Q: What does HSE06 hybrid DFT give for Cd2AsI in I-42d (at the lattice parameters of Cd2AsBr)?
A: The wavenumber of the lowest-lying optical phonon at the Brillouin zone centre (negative if imaginary) is 22.58 1/cm.